[HSE06] missing oxygen atom with 2 added hydrogen atoms near the Si(001)/HfO2 interface, depth 6.5 Å into a-HfO2 above interface 1, the upper Si(001) face (remark: one site in one model; not checked against measurements): binding energy (positive if bound) relative to 2 separate atoms of interstitial H 6.9 Å into the amorphous HfO2 (Fermi level at the CBM of Si) = 1.78 eV